Compound & Space group & System & Method & Remark & ΔE$_{f}$ [eV] \\
\hline
Ta2RuNiSi2 & R3m & neutral Ru vacancy, 24-atom cell, from the pure elements & DFT-LDA & doubtful: it includes the strain energy of another functional's geometry & 2.95 \\
Ti$_{3}$VC$_{3}$ & Cmcm & neutral Va$_\text{Ti}$ (site 2 of 2), relative to the pure elements, supercell of 28 atoms & GGA-PBEsol & - & 7.22 \\
SrPb$_{3}$Ti$_{4}$O$_{12}$ & Amm2 & neutral O$_\text{i}$, relative to the pure elements, supercell of 40 atoms & r2SCAN+rVV10 & - & 1.60 \\
Ti2PtPdGe2 & Pm & neutral Pd-on-Pt antisite (site 3 of 4), 48-atom cell, from the pure elements & PET-OMat-S (machine-learned potential) & - & 0.76 \\
La2RhNiB2N2 & P-4m2 & neutral Ni vacancy, 32-atom cell, from the pure elements & MACE-MPA-0 (machine-learned potential) & - & 1.49 \\
FeNi$_{7}$ & P4/mmm & neutral Fe$_\text{Ni}$ (site 3 of 3), Ni-rich limit, 32-atom supercell & GGA-PBEsol & - & -0.04 \\
SrSnS$_{2}$ & Pmn2$_{1}$ & neutral v$_\text{Sn}$, relative to the pure elements, supercell of 32 atoms & PET-OMat-S (machine-learned potential) & - & 0.95 \\
LiSnS2 & R-3m & neutral Li interstitial, 28-atom cell, from the pure elements & HSE06 hybrid DFT & doubtful: it includes the strain energy of another functional's geometry & -2.06 \\
WMo$_{3}$C$_{4}$ & Pmn2$_{1}$ & neutral v$_\text{Mo}$ (site 3 of 3), relative to the pure elements, supercell of 32 atoms & r2SCAN+SOC & doubtful: it includes the strain energy of another functional's geometry & 5.94 \\
In$_{6}$GaP$_{5}$As$_{2}$ & Cm & neutral v$_\text{In}$ (site 3 of 6), relative to the pure elements, supercell of 42 atoms & PET-OMAD-S+D3(BJ) (machine-learned potential) & - & 2.55 \\
BaMg2PtAu & I4mm & neutral C interstitial, 25-atom cell, from the pure elements & r2SCAN+D3(BJ)-ATM & - & 1.68 \\
BaLaTe$_{2}$ & R3m & neutral La$_\text{Ba}$, relative to the pure elements, supercell of 28 atoms & PET-OMat-S (machine-learned potential) & - & 0.61 \\
La$_{6}$NSe$_{3}$S$_{2}$ & C2/m & neutral v$_\text{La}$ (site 1 of 2), relative to the pure elements, supercell of 36 atoms & GGA-PBEsol & - & 2.84 \\
Ba$_{2}$SiS$_{4}$ (barium orthothiosilicate) & Ama2 & neutral v$_\text{Ba}$ (11-fold site), relative to the pure elements, supercell of 28 atoms & r2SCAN meta-GGA & - & 7.73 \\
SrSi$_{2}$ (strontium disilicide) & R$\bar{3}$m & neutral v$_\text{Sr}$, Si-rich limit, 24-atom supercell & PET-MAD-S 1.6 (machine-learned potential) & - & 1.12 \\
Y8Si5As & I-4 & neutral Si vacancy (site 1 of 2), 28-atom cell, from the pure elements & r2SCAN+rVV10 & - & 2.85 \\
BaAu$_{3}$Si & C2/m & neutral Ba$_\text{Au}$ (8-fold site), relative to the pure elements, supercell of 30 atoms & GGA-PBEsol & - & 0.99 \\
Ti2WTa2C5 & R-3m & neutral Ta vacancy, 40-atom cell, from the pure elements & r2SCAN+SOC & - & 4.92 \\
La$_{2}$Pd$_{5}$P$_{2}$ & P4/mmm & neutral P$_\text{i}$, relative to the pure elements, supercell of 36 atoms & SCAN+rVV10 & doubtful: it includes the strain energy of another functional's geometry & -0.19 \\
Sr$_{2}$AgAuO$_{4}$ & C2/m & neutral Ag$_\text{Sr}$, relative to the pure elements, supercell of 24 atoms & SevenNet-l3i5 (machine-learned potential) & - & 5.71 \\
La$_{2}$Ir$_{4}$CuAs$_{3}$ & P$\bar{4}$m2 & neutral v$_\text{As}$ (4-fold site), relative to the pure elements, supercell of 40 atoms & HSE06 hybrid DFT & doubtful: it includes the strain energy of another functional's geometry & 3.90 \\
TiMo$_{5}$Ir$_{2}$ & P$\bar{4}$m2 & neutral v$_\text{Ti}$, relative to the pure elements, supercell of 32 atoms & PET-OMat-S (machine-learned potential) & - & 3.25 \\
In$_{3}$Ga$_{3}$P$_{4}$As$_{2}$ & Pmm2 & neutral O$_\text{i}$, relative to the pure elements, supercell of 24 atoms & GGA-PBEsol & - & -1.65 \\
Ir4Ga3Al & P4/mmm & neutral Al-on-Ga antisite (site 2 of 2), 32-atom cell, from the pure elements & MS-PBEl & doubtful: it includes the strain energy of another functional's geometry & -1.12 \\